{"compound": "scheelite strontium tungstate", "space_group": "I4₁/a, No. 88", "system": "at p = 8 GPa", "method": "DFT (PBE)", "volume [A^3/atom]": 14}
{"compound": "ordered AlAs₀.₅Sb₀.₅", "space_group": "F4̄3m, No. 216", "system": "(001) in-plane biaxial strain of -1%", "method": "DFT (PBE)", "electron band mass [m0]": 0.11}
{"compound": "AgInCuSn", "space_group": "Pm, No. 6", "method": "PET-OMat-S (machine-learned potential)", "min. optical phonon freq. at Γ (imag. as negative) [cm-1]": 35.66}
{"compound": "ThNi5", "space_group": "P6/mmm", "system": "+0.75% biaxial strain in the (0001) plane", "method": "DFT (PBEsol)", "strain perpendicular to the (0001) plane [%]": -0.551}
{"compound": "Cs2Ge2Cl3Br3", "space_group": "Cm", "method": "PET-OMAD-S (machine-learned potential)", "formation energy from the elements [eV atom⁻¹]": -1.3}
{"compound": "Ni3Si", "space_group": "Pm-3m", "method": "DFT (PBEsol)", "volume [A^3/atom]": 10}
{"compound": "paraelectric lithium tantalate", "expt.": "a = 5.22, c = 13.763 Å (trigonal)", "method": "DFT-LDA", "remark": "doubtful", "c lattice constant [Å]": 13.52}
{"compound": "Hf₅NbC₆", "space_group": "C2/m, No. 12", "system": "(001) in-plane biaxial strain of +2.4%", "method": "r2SCAN meta-GGA", "density of states N(E) averaged over approximately EF ± 0.4 eV [states/eV per atom]": 0.171, "strain energy per atom [meV atom⁻¹]": 24.74, "⟨σ∥⟩ (tension positive) [GPa]": 13.18}
{"compound": "HfTi₂Ni₃Sn₃", "space_group": "Imm2, No. 44", "system": "+1.6% strain applied along the [001] axis", "method": "DFT (PBE)", "directional harmonic mean hole mass ⟨1/mh*⟩⁻¹ [m0]": 0.807, "strain energy per atom [meV atom⁻¹]": 2.515, "uniaxial normal stress (compression negative) [GPa]": 2.846}
{"compound": "NaScSn₂O₆", "space_group": "I4̄2m, No. 121", "method": "PW91", "electron band mass [m0]": 0.31}
{"compound": "Ti3HfCN3", "space_group": "R3m", "method": "GFN1-xTB (tight binding)", "arithmetic mean of the Voigt and Reuss shear moduli [GPa]": 110.5, "Hill-averaged Young's modulus [GPa]": 282.7, "C11 [GPa]": 366.8, "C12 [GPa]": 148.9, "C13 [GPa]": 133.4, "C33 [GPa]": 360.0}
{"compound": "ordered PdSi₀.₂₅Ge₀.₇₅", "space_group": "P2₁/m, No. 11", "system": "at p = 12 GPa", "method": "DFT-LDA", "density of states N(E) averaged over approximately EF ± 0.4 eV [states/eV per atom]": 0.260}
{"compound": "ordered Zr₀.₅Ti₀.₅TaSi₂", "space_group": "Pmm2, No. 25", "system": "uniaxial [010] strain of +1.5%, laterally clamped", "method": "DFT (PBE)", "density of states N(E) averaged over approximately EF ± 0.2 eV [states/eV per atom]": 0.549, "strain energy per atom [meV atom⁻¹]": 2.660, "uniaxial normal stress (compression negative) [GPa]": 3.523}
{"compound": "Pt₅TlSi", "space_group": "P4/mmm, No. 123", "system": "ε_biax = +2.25% in the (001) plane, all other strains zero", "method": "PBE+rVV10L", "density of states N(E) averaged over approximately EF ± 0.2 eV [states/eV per atom]": 0.525}
{"compound": "Ti₃CN₂", "space_group": "C2/m, No. 12", "method": "optB88-vdW", "formation energy from the elements [eV atom⁻¹]": -1.7}
{"compound": "inverse Heusler Fe₂NiSi", "method": "DFT (PBEsol)", "formation energy from the elements [eV atom⁻¹]": -0.4}